According to r²SCAN, monoclinic OsLa2Ca7 (P21/m) has a volume of 41 A^3/atom. At the r²SCAN level, hexagonal Sn4Ga2Mn6Li (P6/mmm) shows a volume of 18 A^3/atom. At the r²SCAN level, orthorhombic TlICl4 (Imma) shows a volume of 38 A^3/atom. According to optB86b-vdW, tetragonal LiCsCl2 (P4/nmm) has a volume of 28 A^3/atom.